Simulation summary

formula  symmetry  theory  remark  energy of mixing from Ta3Fe8Sn and Ta3Co8Sn in the R3m structure [meV/atom]
intermetallic Ta3FeCo7Sn  R3m  DFT-r2SCAN  doubtful: it includes the strain energy of another functional's geometry  2.499